[HSE06 hybrid DFT] (1 1 0)-oriented Ba2ZnAs2 surface (No. 72), Ba termination above As, from the bulk band edges: ionization potential (IP) = 2.5 eV
[HSE06 hybrid DFT] (0 0 1)-oriented KTb2CuS4 surface (No. 63), KCuS termination above S, from the bulk band edges (remark: 4f levels left out): ionization potential (IP) = 5.0 eV
[HSE06 hybrid DFT] Ca2FeN2 (C2/m), (20-1) surface, ending in Ca over CaN2, from the bulk band edges: ionization potential (IP) = 2.7 eV
[r2SCAN+rVV10] (1 0 1)-oriented Ga2TeSe2 surface (No. 109), a half layer of Ga termination above Te, from the bulk band edges: ionization potential (IP) = 5.7 eV
[r2SCAN meta-GGA] (0 1 3)-oriented monoclinic Y2WO6 surface, a half layer of O termination above O, from the bulk band edges: ionization potential (IP) = 7.0 eV
[r2SCAN+rVV10] CdZnTe2 (P-4m2), (100) surface, ending in ZnTe over CdTe, from the bulk band edges: ionization potential (IP) = 5.4 eV
[r2SCAN meta-GGA] SrPdTeO6 (P312), (11-20) surface, ending in 2 O over O, from the bulk band edges: ionization potential (IP) = 7.3 eV
[r2SCAN meta-GGA] (1 0 -1)-oriented Ca2AlSbO6 surface (No. 14), 2 O termination above O, from the bulk band edges: ionization potential (IP) = 6.9 eV